First-principles data

When the (101) intermetallic ZrTiAg surface (P4/nmm) (9.7 Å film) is calculated with r2SCAN meta-GGA, the electronic density of states near the Fermi level (within about 0.2 eV) is 1.170 states/eV per atom.
We ran evGW@r2SCAN on Sr$_4$GeS$_5$ (I4) (remark: doubtful: the cell's symmetry or starting geometry may have kept it from a lower structure) and found that its calculated largest gap near E$_F$ is 3.770 eV and its calculated E$_{gap}$ (HOMO-LUMO) is 3.770 eV.
When AlGaMgSe$_2$Te$_2$ (P1) is calculated with evGW0@r2SCAN, the calculated largest gap near E$_F$ is 3.228 eV and the calculated E$_{gap}$ (HOMO-LUMO) is 3.228 eV.
When a neutral S interstitial in MgZn5S5Se (Cm) (36-atom cell, from the pure elements) is calculated with HSE06 hybrid DFT, the E$_{form}$ is 2.17 eV.
We ran DFT-LDA on the (11-20) GaRbSbH surface (P3m1) (8.7 Å film) (remark: doubtful: it includes the strain energy of another functional's geometry) and found that its surface energy is 0.54 J/m2.
When a (110) thin film of intermetallic HgTl (about 11 Å thick, with Li for the outermost Hg) is calculated with PBEsol+D3(BJ), the work function is 3.49 eV.
When a neutral Te vacancy ($\mathrm{V_{Te}}$) (next to 6 In) in In$_2$GeSTe$_2$ (P3m1) (24-atom cell) is calculated with r2SCAN meta-GGA, the avg. 1NN radial relaxation around the defect (+ outward, − inward) is -0.445 Å and the maximum host-atom displacement is 2.002 Å.
When WAg (Cmme) is calculated with r2SCAN meta-GGA, the unit-cell parameter a is 3.154 Å, the unit cell dimension b is 4.472 Å, the cell parameter along the c axis is 9.372 Å, the D$_{calc}$ is 14.66 g/cc, the mean nearest-neighbor separation is 2.713 Å and the shortest interatomic distance d$_{min}$ is 2.690 Å.
We ran DFT (PBEsol) on ZnPb3S4 (Pm-3m) and found that its K$_0$ is 63 GPa.
When the (110) surface of MoCr (Pm-3m) (10.5 Å film) is calculated with r2SCAN meta-GGA, the calculated band-gap energy is 0.00 eV.
When a neutral Zn-on-Pt antisite (3-fold site) in Sr3Pt4Zn4 (Immm) (33-atom cell) is calculated with r2SCAN+SOC, the electronic density of states near the Fermi level (within about 0.4 eV) is 0.360 states/eV per atom.
When substitutional Co on the Rh site ($\mathrm{Co_{Rh}}$) (next to 2 Rh and 6 Sn) in intermetallic Rh$_3$Sn$_4$ (R-3m) (1 in 12) is calculated with OFR2 (remark: doubtful: it includes the strain energy of another functional's geometry), the substitution energy E$_{sub}$ is 1.03 eV.
When the (100) Hg$_2$AgBSe$_4$ surface (I-4) (14.4 Å film) is calculated with HSE06 hybrid DFT, the ionization potential is 5.97 eV.
We ran DFT-LDA on the (100) intermetallic V$_8$Cr surface (I4/mmm) (17.7 Å film) and found that its electronic density of states near the Fermi level (within about 0.2 eV) is 1.367 states/eV per atom.
When orthorhombic PbN3Br (#62) is calculated with r2SCAN+rVV10, the atomic volume is 18.4 Å^3/atom.
We ran r2SCAN meta-GGA on Ag$_3$Bi$_3$ZrS$_8$ (silver bismuth zirconium sulfide) (R-3m) and found that its directional harmonic mean hole mass ⟨1/m$_h$*⟩⁻¹ is 0.248 m0.
We ran optB88-vdW on a neutral native Sc interstitial ($\mathrm{Sc_{i}}$) in intermetallic ScPt$_2$Zn (P6$_3$/mmc) (32-atom cell, from the pure elements) (remark: doubtful: it includes the strain energy of another functional's geometry) and found that its E$_{form}$ is -1.07 eV.
When intermetallic Li$_3$Zn$_5$Ag$_6$ (Amm2) is calculated with DFT (PBEsol) (remark: doubtful: it relaxed to a cell whose proportions differ from the given one's by over 8%), the R at 589 nm is 85.44 %, the refractive index at a wavelength of 589 nm is 0.670, the extinction coefficient at 589 nm is 3.953, the refractive index at a wavelength of 193 nm is 0.815 and the extinction coefficient at 193 nm is 1.451.
When the (10-10) surface of VCu2 (P6/mmm) (7.2 Å film) is calculated with r2SCAN+rVV10 (remark: doubtful: it includes the strain energy of another functional's geometry), the surface energy is 2.79 J/m2.
When a neutral Ga vacancy (site 2 of 3) in InGa3AlSb5 (Cm) (30-atom cell) is calculated with r2SCAN meta-GGA, the total spin moment m$_s$ of the cell is 1 μ_B and the largest local magnetic moment (spin contribution) is 0.137 μ_B.
When the (11-20) surface of Ba2AuP (R3m) (6.8 Å film) is calculated with DFT-LDA, the ionization potential is 3.27 eV.
When CdPb$_2$SeTe$_2$ (C2/m) is calculated with PET-OMat-S (machine-learned potential), the K$_0$ is 29 GPa.
We ran DFT (PBEsol) on neutral antisite Rh on the Na sublattice ($\mathrm{Rh_{Na}}$) in NaRhSe$_2$ (sodium rhodium selenide) (R-3m) (28-atom cell) and found that its total spin moment m$_s$ of the cell is 2 μ_B and its largest local magnetic moment (spin contribution) is 1.020 μ_B.
We ran SevenNet-l3i5 (machine-learned potential) on Zn5Se2Te3 (Imm2) and found that its Hill-averaged shear modulus G$_H$ is 20.24 GPa, its VRH Young's modulus is 53.40 GPa, its Poisson's ratio (Hill) is 0.319, its isotropic aggregate V$_P$ is 3.785 km s⁻¹, its isotropic aggregate V$_S$ is 1.952 km s⁻¹ and its elastic-constant Debye temperature T$_D$ is 216.6 K.
We ran DFT (PBEsol) on SrHfB2C2 (P-3m1) and found that its electronic density of states near the Fermi level (within about 0.4 eV) is 0.182 states/eV per atom.
We ran MGGAC on trirutile VTa$_2$O$_6$ (remark: not the ground state) and found that its net spin moment is 0.33 Bohr magnetons per atom.
We ran DFT (PBEsol) on orthorhombic Pt2SeSO8 (#38) and found that its mixing enthalpy with respect to Cmcm PtSeO$_4$ and Cmcm PtSO$_4$ is 4.595 meV atom⁻¹.
We ran EAM (force field) on intermetallic Pd$_{11}$PtAl$_4$ (Amm2) (remark: doubtful) and found that its isotropic aggregate V$_S$ is 2.136 km s⁻¹ and its elastic-constant Debye temperature T$_D$ is 289.8 K.
We ran r2SCAN+D3(BJ) on a neutral vanadium vacancy ($\mathrm{Vac_{V}}$) (next to 2 C and 4 N) in V$_3$Ti$_4$C$_2$N$_5$ (P-1) (28-atom cell, from the pure elements) and found that its E$_{form}$ is 2.96 eV.
We ran DFT-LDA on neutral antisite Ga on the Ni sublattice ($\mathrm{Ga_{Ni}}$) in AgNi$_2$GaF$_8$ (silver nickel gallium fluoride) (Cmmm) (24-atom cell) and found that its total spin moment m$_s$ of the cell is 5 μ_B and its largest local magnetic moment (spin contribution) is 1.537 μ_B.
We ran HSE06 hybrid DFT on the (100) ScAsTe surface (P4/nmm) (9.7 Å film) and found that its work function is 4.83 eV.
When ZrSn3Se8 (P2/m) is calculated with r2SCAN+D3(BJ), the unit-cell parameter a is 9.004 Å, the unit cell dimension b is 3.810 Å and the cell parameter along the c axis is 9.205 Å.